Calculations on holes in Nb9VO25 (I-4) with r2SCAN + spin-orbit coupling (remark: The holes are so heavy that they may hop rather than move in bands, which the calculation assumes) yield a Seebeck coefficient at 600 K (doping 1e+18 per cm³) of 743 μV/K, a Seebeck coefficient at 600 K (doping 1e+19 per cm³) of 545 μV/K, a Seebeck coefficient at 600 K (doping 1e+20 per cm³) of 347 μV/K and a Seebeck coefficient at 600 K (doping 1e+21 per cm³) of 157 μV/K. With HSE06 + spin-orbit coupling, we obtain for electron carriers in LiTaO3 (P213) a Seebeck coefficient at 600 K (doping 1e+18 per cm³) of -784 μV/K, a Seebeck coefficient at 600 K (doping 1e+19 per cm³) of -586 μV/K, a Seebeck coefficient at 600 K (doping 1e+20 per cm³) of -388 μV/K and a Seebeck coefficient at 600 K (doping 1e+21 per cm³) of -196 μV/K. With r2SCAN + spin-orbit coupling, we obtain for electron carriers in SrCaO2 (R-3m) a Seebeck coefficient at 600 K (doping 1e+18 per cm³) of -614 μV/K, a Seebeck coefficient at 600 K (doping 1e+19 per cm³) of -416 μV/K, a Seebeck coefficient at 600 K (doping 1e+20 per cm³) of -224 μV/K and a Seebeck coefficient at 600 K (doping 1e+21 per cm³) of -74 μV/K. Calculations on electron carriers in rock-salt CdS (Fm-3m) with r2SCAN + spin-orbit coupling (remark: The undoped crystal's own electrons and holes change the coefficient by 10 μV/K or more up to 10¹⁸ per cm³ at 600 K and up to 10¹⁹ at 900 K, and the second set's often at heavier doping and lower temperature too. Those values hang on the gap, and on giving electrons and holes the same relaxation time. r2SCAN usually makes a gap too narrow. HSE06 gives these bands a gap of 1.23 eV) yield a Seebeck coefficient at 600 K (doping 1e+18 per cm³) of -480 μV/K, a Seebeck coefficient at 600 K (doping 1e+19 per cm³) of -300 μV/K and a Seebeck coefficient at 600 K (doping 1e+20 per cm³) of -126 μV/K. Calculations on holes in Sr3MgSb2O9 (P-3m1) with r2SCAN + spin-orbit coupling yield a Seebeck coefficient at 600 K (doping 1e+18 per cm³) of 793 μV/K, a Seebeck coefficient at 600 K (doping 1e+19 per cm³) of 594 μV/K, a Seebeck coefficient at 600 K (doping 1e+20 per cm³) of 397 μV/K and a Seebeck coefficient at 600 K (doping 1e+21 per cm³) of 204 μV/K. Calculations on electrons in Zn3WN4 (Pmn21) with HSE06 + spin-orbit coupling yield a Seebeck coefficient at 600 K (doping 1e+18 per cm³) of -752 μV/K, a Seebeck coefficient at 600 K (doping 1e+19 per cm³) of -554 μV/K, a Seebeck coefficient at 600 K (doping 1e+20 per cm³) of -359 μV/K and a Seebeck coefficient at 600 K (doping 1e+21 per cm³) of -180 μV/K. Calculations on electron carriers in NaAuF4 (I4/mcm) with r2SCAN + spin-orbit coupling yield a Seebeck coefficient at 600 K (doping 1e+18 per cm³) of -814 μV/K, a Seebeck coefficient at 600 K (doping 1e+19 per cm³) of -615 μV/K, a Seebeck coefficient at 600 K (doping 1e+20 per cm³) of -417 μV/K and a Seebeck coefficient at 600 K (doping 1e+21 per cm³) of -219 μV/K. Calculations on electron carriers in SrAgScSe3 (P21/m) with HSE06 + spin-orbit coupling yield a Seebeck coefficient at 600 K (doping 1e+18 per cm³) of -531 μV/K, a Seebeck coefficient at 600 K (doping 1e+19 per cm³) of -334 μV/K, a Seebeck coefficient at 600 K (doping 1e+20 per cm³) of -151 μV/K and a Seebeck coefficient at 600 K (doping 1e+21 per cm³) of -36 μV/K.